Compound & Space group & Functional & Result \\
\hline
CeCoPH & P4/nmm & r2SCAN & P 3p orbital occupancy per atom 3.6; occupied P 3p band centre relative to EF -4.20 eV; H 1s orbital occupancy per atom 1.1; occupied H 1s band centre relative to EF -4.22 eV \\
Ga2InCa2 & Cmmm, #65 & r2SCAN & bulk elastic modulus 42 GPa \\